Simulation summary

Within PET-OMat-S (machine-learned potential), a freestanding sheet of Sn2Si2S2Te5Se is found to have an E_mix (reference: SnSiSSe3 and SnSiSTe3 sheets of the same type) of -1.347 meV per atom.